Calculated properties

## CdZn5S4Se2 in P3m1
GGA-PBEsol results
mh* (harmonic average over directions): 0.335 m_e
arithmetic mean of the Voigt and Reuss shear moduli: 28.30 GPa
polycrystalline Young's modulus (Hill): 74.80 GPa
elastic stiffness c11: 108.9 GPa
elastic stiffness c12: 53.42 GPa

## CsK₂LiCl₄ in #65
LDA (VWN) results
remark: doubtful
mh* (harmonic average over directions): 1.669 m_e

## Ba₅PbSr₂Ta₄O₁₈ in #174
r2SCAN+rVV10 results
mh* (harmonic average over directions): 5.130 m_e

## Rb₄OSe in #123
DFT-LDA results
mh* (harmonic average over directions): 3.049 m_e

## MgSnF₆ in #225
TM results
remark: doubtful
mh* (harmonic average over directions): 2.783 m_e

## SnGe₃SeTe₃ in #160
GGA-PBEsol results
mh* (harmonic average over directions): 0.980 m_e

## Zr₂CN₄ in #164
GGA-PBEsol results
mh* (harmonic average over directions): 2.417 m_e
arithmetic mean of the Voigt and Reuss shear moduli: 33.19 GPa
polycrystalline Young's modulus (Hill): 93.49 GPa
elastic stiffness c11: 229.9 GPa
elastic stiffness c12: 146.9 GPa

## Fr₃OBr in #194
r2SCAN+D3(BJ)-ATM results
remark: doubtful
mh* (harmonic average over directions): 1.968 m_e

## Na₂SrGeCl₆ in #146
HSE results
remark: doubtful
mh* (harmonic average over directions): 3.375 m_e

## Al₃PAs₂ in #119
PBEsol+D3 results
mh* (harmonic average over directions): 0.272 m_e

## HfZr₂Ru₃Fe₃Si₃ in #44
GGA-PBEsol results
remark: doubtful: the gap is so narrow that the bands may be inverted
mh* (harmonic average over directions): 0.200 m_e

## NaLiH₆PtO₆ in #143
r²SCAN results
remark: doubtful
mh* (harmonic average over directions): 3.029 m_e